DFT results

| Compound | Space group | Method | Splitting of the top two valence bands [eV] |
|---|---|---|---|
| RbCuHfSe<sub>3</sub> | P2<sub>1</sub>/m, #11 | r²SCAN+rVV10 | 0.33 |
| RbNa<sub>2</sub>ScBr<sub>6</sub> | R3, #146 | r²SCAN+rVV10 | 0.00 |
| Li<sub>2</sub>NdPmSe<sub>4</sub> | P2/m, #10 | r²SCAN | 0.15 |
| Ca<sub>2</sub>ZnBi<sub>2</sub> | P2<sub>1</sub>/c, #14 | r²SCAN+rVV10 | 0.00 |
| orthorhombic calcium chloride | Pnnm, #58 | r²SCAN+rVV10 | 0.00 |
| K<sub>3</sub>ReH<sub>8</sub> | I-42m, #121 | r²SCAN | 2.69 |
| Tl<sub>3</sub>Y<sub>3</sub>HfS<sub>8</sub> | R-3m, #166 | r²SCAN+rVV10 | 0.66 |
| Sn<sub>3</sub>(P<sub>2</sub>O<sub>7</sub>)<sub>2</sub> | P2<sub>1</sub>/c, #14 | r²SCAN | 0.00 |
| BaCaHgP2 | Cmc21 | r²SCAN+rVV10 | 0.11 |
| ScNbPd<sub>2</sub>Sn<sub>2</sub> | Pmn2<sub>1</sub>, #31 | r²SCAN | 0.00 |
| CsK<sub>3</sub>In<sub>2</sub>Cl<sub>6</sub> | C2/m, #12 | r²SCAN+rVV10 | 0.01 |
| rubidium lutetium double phosphate | P-3m1, #164 | r²SCAN | 0.00 |